With DFT-HSE06, we obtain for a Ga vacancy complexed with a W-for-In substitution in ZnGaInO4 (P2/m, no. 10) (cation-ordered structure, In site coordinated by 6 O, average distance 2.19 Å, total magnetic moment 1 μB for q = +1 and 0 μB for q = 0, metastable configuration for q = +1) (remark: the same atoms are lower as another defect; the carrier changes its orbital on the way; from an extrapolated curve; such barriers missed their lab check, and real ones can be far lower) a classical h⁺ capture barrier (CCD curve crossing, q_initial = 0) of 0.00 eV.